First-principles data

formula  system  theory  average Bader charge of Ca [e]  average Bader charge of Hf [e]  average Bader charge of O [e]
antipolar orthorhombic (Pbca) HfO2 with Ca on 3.12% of the cation sites, compensating vacancies on 1.56% of the O sites and uncompensated vacancies on 3.12% of the O sites  stress-free, one quasi-random Hf31CaO61 cell  r²SCAN+rVV10  1.57  2.64  -1.37